{"formula": "bcc K", "case": "(111) surface plane, 16.6 Å thick film", "xc": "DFT (PBE)", "average nearest-neighbor distance [Å]": 4.453, "height difference between the highest and lowest nuclei in the film [Å]": 14.87, "shortest interatomic distance [Å]": 4.437}